Calculated properties

crystal; symmetry; case; theory; remark; result
Zn5AuCu2; I4/mmm; -; PBEsol; -; "minimum optical phonon frequency ω_min at the Γ point (imaginary modes negative) 79.49 1/cm; phonon-induced electrical resistivity in the c direction at 300 K 4.876 micro-ohm cm"
KScIn2Br6; R3; -; HSE06; -; theoretical electronic band gap 3.68 eV
Al6PSb5; Pmm2; -; r2SCAN; -; "density 3.994 g/cm³; mean nearest-neighbor separation 2.574 Å; lattice parameter along the a axis 4.283 Å; lattice constant b 12.88 Å; c lattice constant 6.040 Å; mean distance between the aluminum site and the 4 closest atoms 2.626 Å"
Ni5Al4Si; P4/mmm; -; HSE06; -; K_0 178 GPa
MgSn2Te3; P-3m1; -; BLYP; -; cell volume per atom 33.5 Å³ per atom
Ge3STe2; Cm; -; BEEF-vdW; -; heat of formation -0.15 eV atom⁻¹
GeTe2; Pbcn; -; PBEsol; -; cell volume per atom 28.8 Å³ per atom
RhB2; Pmmn; -; r2SCAN; -; cell volume per atom 9.2 Å³ per atom
Ba3Lu2O6; I4/mmm; -; LDA; -; heat of formation -3.39 eV atom⁻¹
InGa; Cmcm; constrained to the InAl lattice; r2SCAN; -; "mean nearest-neighbor separation 2.941 Å; mean distance between the gallium site and the 12 closest atoms 2.998 Å"
BaCdCO3F2; P6_3/m; -; r2SCAN; -; static dielectric constant ε_0 15.9
CdZnGeSe4; I-4; -; PBEsol; -; minimum optical phonon frequency ω_min at the Γ point (imaginary modes negative) 61.89 1/cm
Mg3HgS4; Cmmm; -; evGW@r2SCAN; -; theoretical electronic band gap 1.56 eV
TiTa4; R-3m; -3.6% biaxial strain in the (0001) plane; EAM (force field); without LO-TO splitting; ω_max(Γ) 257 1/cm
CsCl-type cobalt aluminide; -; +1% equibiaxial strain in (111); HSE03; without LO-TO splitting; ω_max(Γ) 344 1/cm
KAcPb2Se4; I4/mmm; -; PBEsol; -; Debye temperature from elastic constants 198.6 K
MnPd2PtO6; Cmmm; (001) in-plane biaxial strain of +1.5%, no out-of-plane cell relaxation; TASK; -; net magnetic moment μ 0.48 μB/atom
MnNbAl; P6_3/mmc; -; HSEsol; -; cell volume per atom 15.8 Å³ per atom
YGe2NbO8; I-4m2; -; PET-OMat-S (machine-learned potential); without LO-TO splitting; ω_max(Γ) 844 1/cm
W2MoGeC4; P3m1; +1% biaxial strain in the (11-20) plane, other dimensions held; HSE03; -; "electronic density of states near the Fermi level (within about 0.2 eV) 0.382 states/eV per atom; strain energy 4.065 meV atom⁻¹; mean in-plane normal stress in the tension-positive convention 5.235 GPa"
Pt3Tl; Pm-3m; -; HISS; -; "electronic density of states near the Fermi level (within about 0.4 eV) 0.551 states/eV per atom; VRH shear modulus G 52.64 GPa; E_VRH 146.0 GPa; highest zone-center phonon frequency of the computed cell 172.9 1/cm; Poisson's ratio from the Hill-averaged bulk and shear moduli 0.387; polycrystalline longitudinal sound velocity 3.783 km/s"
alpha-PbBiVO5; -; -; r2SCAN; -; theoretical electronic band gap 3.13 eV
Hf3Zn2In; P4/mmm; -; LAK; -; electronic density of states near the Fermi level (within about 0.2 eV) 0.792 states/eV per atom
Ti2NiB2; Cmmm; -; HSE06; -; theoretical electronic band gap 0.00 eV